Calculated properties

HSE06-D3(BJ)//r2SCAN+rVV10 predicts that the reaction Sn(N2H4)* + N2H4(g) → Sn(N2H4)2* at a top Sn atom (originally bonded to 5 O and 1 F) on fluorinated rutile SnO2 (110) facet with 9.3 × 10¹⁴ F atoms/cm² (1.29 nm² slab cell) (remark: not checked against measurements; a state may be metastable; sensitive to the slab's thickness) has a ΔE_uptake of the ligand of 0.53 eV.
r2SCAN+rVV10 predicts that the reaction ZrI3* + F* + HI(g) → ZrI4* + HF(g) at the added Zr atom (originally bonded to 6 F) on β-ZrF4(100) bearing one additional ZrF4 unit (1.54 nm² slab cell) (remark: not checked against measurements) has a ΔE_uptake of the ligand of 0.88 eV.
RPBE//r2SCAN+rVV10 gives the reaction Co(hfac)* + Hhfac(g) → Co(hfac)2* + 0.5 H2(g) at the added Co atom (originally bonded to 3 Co) on Co(0001) with an adatom (1.31 nm² slab cell) (remark: not checked against measurements; a state may be metastable; crowded by its periodic images) a ΔE_uptake of the ligand of 0.53 eV.
rev-vdW-DF2//r2SCAN+rVV10 gives the reaction Al(dmae)2* + F* + Hdmae(g) → Al(dmae)3* + HF(g) (dmae = 2-dimethylaminoethoxide) at a top Al atom (originally bonded to 5 F) on (01-12) surface of α-AlF3 at its pentacoordinate site (1.92 nm² slab cell) (remark: not checked against measurements; a state may be metastable; crowded by its periodic images) a ΔE_uptake of the ligand of 0.32 eV.
HSE06-D3(BJ)//r2SCAN+rVV10 predicts that the reaction Zr(acac)2* + F* + Sn(acac)2(g) → Zr(acac)3* + SnF(acac)(g) at a top Zr atom (originally bonded to 6 F; already out on the surface, 6.4 Å from its lattice site) on F-covered monoclinic ZrO2(-111), 18.0 F atoms/nm² (rebuilt surface, 1.33 nm² simulation cell) (remark: not checked against measurements; crowded by its periodic images; the surface has many rebuilt forms, and lower ones may exist; the surface is metastable, as it has a lower form) has a ΔE_uptake of the ligand of -0.30 eV.
rev-vdW-DF2//r2SCAN+rVV10 gives the reaction In(tfac)2* + F* + Htfac(g) → In(tfac)3* + HF(g) (tfac = trifluoroacetylacetonate) at a top In atom (originally bonded to 3 O and 3 F) on fluorinated (111)-oriented slab of bixbyite In2O3 with 3.4 × 10¹⁴ fluorine atoms per cm² (1.78 nm² slab cell) (remark: not checked against measurements; a state may be metastable) a ΔE_uptake of the ligand of 1.49 eV.
HSE06-D3(BJ)//r2SCAN+rVV10 gives the reaction Sc(NH2)2* + F* + NH3(g) → Sc(NH2)3* + HF(g) at a top Sc atom (originally bonded to 5 F) on ScF3(100), fivefold site (1.62 nm² slab cell) (remark: not checked against measurements; a state may be metastable; includes a rearrangement of the surface) a ΔE_uptake of the ligand of 1.43 eV.
r2SCAN+rVV10 predicts that the reaction YCl3* + CH3CN(g) → YCl3(CH3CN)* at a top Y atom (originally bonded to 5 O) on clean bixbyite Y2O3(111) (1.94 nm² slab cell) (remark: not checked against measurements; a state may be metastable) has a ΔE_uptake of the ligand of -0.04 eV.
rev-vdW-DF2//r2SCAN+rVV10 gives the reaction Hf(HCOO)* + F* + HCOOH(g) → Hf(HCOO)2* + HF(g) at a top Hf atom (originally bonded to 6 F) on amorphous-phase HfOF2 (1.39 nm² slab cell) (remark: not checked against measurements; a state may be metastable; one site of one small amorphous model) a ΔE_uptake of the ligand of -0.31 eV.
RPBE//r2SCAN+rVV10 gives the reaction Zn(tfac)* + F* + Htfac(g) → Zn(tfac)2* + HF(g) (tfac = trifluoroacetylacetonate) at a top Zn atom (originally bonded to 5 F) on (110) ZnF2 (1.65 nm² slab cell) (remark: not checked against measurements; a state may be metastable) a ΔE_uptake of the ligand of 2.03 eV.
HSE06-D3(BJ)//r2SCAN+rVV10 predicts that the reaction Ga* + F* + SiBr4(g) → GaBr* + SiFBr3(g) at a top Ga atom (originally bonded to 5 F) on GaF3(01-12), fivefold site (2.01 nm² slab cell) (remark: not checked against measurements; a state may be metastable) has a ΔE_uptake of the ligand of -0.72 eV.
RPBE//r2SCAN+rVV10 predicts that the reaction Ga* + F* + CH3OH(g) → Ga(OCH3)* + HF(g) at a top Ga atom (originally bonded to 3 N and 3 F) on GaN(0001), with three F for every four top Ga atoms (1.40 nm² cell) (remark: not checked against measurements; the polar slab has an unscreened field) has a ΔE_uptake of the ligand of -0.14 eV.
rev-vdW-DF2//r2SCAN+rVV10 predicts that the reaction Zr* + F* + C2H6(g) → Zr(C2H5)* + HF(g) at a top Zr atom (originally bonded to 6 F) on amorphous-phase ZrF4 (1.39 nm² slab cell) (remark: not checked against measurements; one site of one small amorphous model) has a ΔE_uptake of the ligand of 2.24 eV.
r2SCAN+rVV10 gives the reaction SnBr* + F* + HBr(g) → SnBr2* + HF(g) at a top Sn atom (originally bonded to 6 F) on (001) SnF4 (1.65 nm² slab cell) (remark: not checked against measurements; a state may be metastable) a ΔE_uptake of the ligand of 0.62 eV.
HSE06-D3(BJ)//r2SCAN+rVV10 predicts that the reaction Y(CH3)* + F* + CH4(g) → Y(CH3)2* + HF(g) at the added Y atom (originally bonded to 6 F) on (010) YF3 with one additional YF3 unit (1.66 nm² slab cell) (remark: not checked against measurements) has a ΔE_uptake of the ligand of 2.90 eV.
RPBE//r2SCAN+rVV10 predicts that the reaction Pd(acac)* + Cl* + Hacac(g) → Pd(acac)2* + HCl(g) at a top Pd atom (originally bonded to 4 Cl) on (110)-oriented α-PdCl2 (1.55 nm² slab cell) (remark: not checked against measurements; a state may be metastable) has a ΔE_uptake of the ligand of 1.01 eV.
rev-vdW-DF2//r2SCAN+rVV10 gives the reaction Hf* + N2H4(g) → Hf(N2H4)* at a top Hf atom (originally bonded to 6 F) on (100) HfF4 (1.52 nm² slab cell) (remark: not checked against measurements) a ΔE_uptake of the ligand of -1.77 eV.
rev-vdW-DF2//r2SCAN+rVV10 gives the reaction Co(CH3COO)* + CH3COOH(g) → Co(CH3COO)2* + H* (on O) at a top Co atom (originally bonded to 5 O) on clean CoO(100) (1.42 nm² slab cell) (remark: not checked against measurements; its electronic state is in doubt) a ΔE_uptake of the ligand of -1.76 eV.
r2SCAN+rVV10 gives the reaction LaI* + Cl* + HI(g) → LaI2* + HCl(g) at a top La atom (originally bonded to 8 Cl) on (10-10) LaCl3 (1.96 nm² slab cell) (remark: not checked against measurements) a ΔE_uptake of the ligand of -0.04 eV.
r2SCAN+rVV10 predicts that the reaction Ni(CO)3* + CO(g) → Ni(CO)4* at the added Ni atom (originally bonded to 3 Ni) on Ni(111) with an adatom (1.30 nm² slab cell) (remark: not checked against measurements; a ligand lies nearer to the terrace than to the adatom; a state may be metastable) has a ΔE_uptake of the ligand of -1.30 eV.
RPBE//r2SCAN+rVV10 gives the reaction Ti(acnac)* + Hacnac(g) → Ti(acnac)2* + H* (on O) (acnac = 4-iminopent-2-en-2-olate) at a top Ti atom (originally bonded to 5 O) on pristine anatase TiO2(101) (1.55 nm² slab cell) (remark: not checked against measurements; a state may be metastable; crowded by its periodic images; the last uptake includes an O atom's return to its site) a ΔE_uptake of the ligand of 0.19 eV.
rev-vdW-DF2//r2SCAN+rVV10 predicts that the reaction Mg(acnac)* + F* + Hacnac(g) → Mg(acnac)2* + HF(g) (acnac = 4-iminopent-2-en-2-olate) at a top Mg atom (originally bonded to 5 F) on (110) MgF2 (1.58 nm² slab cell) (remark: not checked against measurements; a state may be metastable) has a ΔE_uptake of the ligand of 1.27 eV.
RPBE//r2SCAN+rVV10 gives the reaction Al(NH2)* + F* + NH3(g) → Al(NH2)2* + HF(g) at a top Al atom (originally bonded to 3 F and 3 O) on fluorinated alpha-Al2O3(0001), 10.2 F/nm² (rebuilt surface, 1.37 nm² simulation cell) (remark: not checked against measurements; the surface has many rebuilt forms, and lower ones may exist) a ΔE_uptake of the ligand of 0.36 eV.
HSE06-D3(BJ)//r2SCAN+rVV10 gives the reaction Ca* + Htfac(g) → Ca(tfac)* + H* (on O) (tfac = trifluoroacetylacetonate) at a top Ca atom (originally bonded to 5 O) on clean CaO(100) (1.37 nm² slab cell) (remark: not checked against measurements) a ΔE_uptake of the ligand of -2.70 eV.